{"compound": "In-Ga-Zn oxide (amorphous, 2:1:2 metal atomic ratio)", "system": "O atom (neighbours Zn at 1.98 Å (which has 4 O), In at 2.05 Å (4 O), Zn at 2.10 Å (4 O), In at 2.12 Å (6 O)), quenched structure 2, no defects, broadening of 1 eV, energy axis shifted so the ZnO peak matches experiment", "method": "r²SCAN with a full core hole", "remark": "such values missed their lab check; a learned potential made the glass", "O K-edge onset energy (σ = 0.25 Mb) [eV]": 531.51, "absorption-weighted mean photon energy ⟨E⟩ at the O K edge from 528 to 548 eV [eV]": 538.86, "1st peak energy in O K-XANES (of 2 peaks) [eV]": 533.7, "O K-edge absorption peak energy (2nd of 2 peaks) [eV]": 540.3}
{"compound": "diamond (C)", "system": "Y_C center, charge state -1", "method": "hybrid DFT (HSE06)", "remark": "from a small supercell, whose images affect the defect strongly", "separation between the yttrium atom and each of its 4 nearest carbon atoms [Å]": 1.96, "stretching force constant between yttrium and each of its 4 nearest carbon atoms [eV/Å²]": 29.7}
{"compound": "CoSi2", "space_group": "Fm-3m", "system": "Ti migration by the vacancy mechanism, on Co's site, paired with a vacancy of Co", "method": "RPBE on r²SCAN geometries", "remark": "not checked against measurements", "impurity–vacancy binding energy (positive if attractive) [eV]": 1.22}
{"compound": "gas-phase ion-pair formation e⁻ + Ni(MeCp)F → Ni(MeCp)⁺ + F⁻ + e⁻", "method": "r²SCAN-D4//ωB97X-D3(BJ)", "remark": "not checked against measurements; a ground state's spin is unsure", "thermochemical threshold E_th(0 K) [eV]": 8.68}
{"compound": "aqueous conversion of [Ca(H2O)9]²⁺ (tricapped trigonal prismatic, singlet) to [Ca(H2O)7]²⁺ (pentagonal bipyramidal, singlet)", "system": "liquid water as the balancing species", "method": "r²SCAN-D4/SMD//B3LYP-D4 with no outer waters", "remark": "not checked against measurements", "ΔG⦵ at 25 °C [kJ mol⁻¹]": -13.0}
{"compound": "Al₂Ti", "space_group": "Cmmm", "system": "0.2 at.% Al excess, a < b", "method": "r²SCAN + dilute-defect thermodynamics", "remark": "this method missed its lab check on diffusion in compounds; uses lower magnetic states in which it wasn't relaxed", "E_a,eff(V_Ti, ∥b, 300 °C), formation + migration [eV]": 3.11, "effective activation energy for diffusion along b via the Ti antisite-vacancy pair at 300 °C (formation + migration) [eV]": 6.38}
{"compound": "gas-phase dissociative ionization e⁻ + Ga(iPr)2 → Ga(iPr) + iPr⁺ + 2 e⁻", "method": "r²SCAN-D4//ωB97X-D3(BJ)", "remark": "not checked against measurements", "thermochemical threshold E_th(0 K) [eV]": 8.50}
{"compound": "CsCl-type MgRh", "space_group": "Pm3̄m", "method": "DFT (PBEsol)", "remark": "not checked against measurements", "ballistic conductance per unit area across the (001) plane [×10¹⁵ S/m²]": 0.971, "ballistic conductance per unit area across the (110) plane [×10¹⁵ S/m²]": 0.982, "ballistic conductance per unit area across the (111) plane [×10¹⁵ S/m²]": 1.02, "mean ballistic G/A, averaged over all planes [×10¹⁵ S/m²]": 0.986}
{"compound": "MgGa₂", "space_group": "Pbam", "system": "DFT-r2SCAN optimised structure, c_0 < a_0 < b_0", "method": "r²SCAN with spin–orbit coupling", "resistivity–mean free path product for transport along a, constant-λ approximation [×10⁻¹⁶ Ω m²]": 19.5, "product of bulk resistivity and electron mean free path for current along b, with constant mean free path [×10⁻¹⁶ Ω m²]": 32.5, "ρ₀λ product along c (constant mean free path approximation) [×10⁻¹⁶ Ω m²]": 12.0, "resistivity × mean free path (constant MFP, based on direction-averaged conductivity) [×10⁻¹⁶ Ω m²]": 18.1}
{"compound": "m-ZrO₂ (100) slab in vacuum (P21/c, 6 cation layers)", "system": "28 Å² surface cell, 2 H₂O added to each of the top and bottom faces", "method": "PBEsol on r²SCAN+rVV10 geometries", "remark": "the same calculation in r2SCAN+rVV10 missed its lab check", "specific surface energy (mean of both faces, relative to the crystal and free H2O at 0 K) [J/m²]": -0.24, "energy of adsorption on the initially bare film, per H₂O (negative when energetically favoured) [eV]": -1.588}
{"compound": "gas-phase dissociation RuCpCl(CO)⁻ → RuCl(CO) + Cp⁻", "method": "ωB97M-V//ωB97X-D3(BJ)", "remark": "not checked against measurements; a ground state's spin is unsure", "0 K dissociation energy [eV]": 4.01}
{"compound": "gaseous RuOCl3", "system": "name: trichlorooxoruthenium", "method": "r²SCAN-D4//ωB97X-D3(BJ)", "remark": "not checked against measurements", "vertical ionisation energy (VIE) [eV]": 9.48, "adiabatic ionization energy [eV]": 9.33, "vertical EA [eV]": 3.05, "EA_ad [eV]": 3.44, "VDE of the anion [eV]": 3.55}
{"compound": "ScAl₇N₈", "space_group": "Cm", "system": "Cᵢ center, atomically ordered alloy", "method": "r²SCAN with HSE06 band edges", "remark": "a lower state may be missing; the host's gap may be too narrow", "ε(2+/1+) − E_v [eV]": 2.19, "E_c − ε(2+/1+) [eV]": 3.15, "ε(1+/0) − E_v [eV]": 2.78, "E_c − ε(1+/0) [eV]": 2.56, "ε(0/1−) − E_v [eV]": 3.57, "E_c − ε(0/1−) [eV]": 1.77}
{"compound": "reduced-density amorphous InGaZnO₄ (ρ = 5.53 g cm⁻³)", "system": "In atom (neighbours O at 2.15, 2.18, 2.20, 2.23 and 2.33 Å; H at 1.84 Å; nearest metal In at 3.15 Å; 1.84 Å from the defect) at interstitial H (charge -1; as H on metal; nearest metals In at 1.8 Å, In at 2.3 Å, Ga at 3.2 Å, Zn at 3.5 Å and Ga at 3.5 Å)", "method": "r²SCAN ΔSCF", "remark": "not checked against measurements; a learned potential made the glass; usually not the lowest form at this charge; without the cell's charged background, about 0.2 eV higher per unit of positive charge", "In 3d binding energy relative to the average for indium in the defect-free film [eV]": -0.30}
{"compound": "the reaction 4 MoOCl3(g) + 4 CO(g) → Mo(s) + 3 MoCl4(g) + 4 CO2(g)", "method": "ωB97M(2) with measured sublimation enthalpies", "remark": "the same calculation in ωB97M-V missed its lab check", "ΔH(298 K) of reaction [eV]": -1.91}
{"compound": "amorphous Ga2O3", "system": "O vacancy (charge +1; the missing O was bonded to 4 Ga; nearest metals Ga at 1.8 Å, Ga at 2.2 Å, Ga at 2.2 Å, Ga at 2.3 Å and Ga at 3.4 Å)", "method": "HSE06 on r²SCAN geometries", "remark": "not checked against measurements; a learned potential made the glass; this form is never the stable one in HSE06", "second-moment width √M_2 of the full In, Ga and H ESR hyperfine envelope [mT]": 120.5, "rms width of the whole ESR spectrum from In, Ga and H hyperfine coupling with the dominant nucleus omitted [mT]": 3.5, "PR_spin (fraction of cell, ≈180 atoms)": 0.023}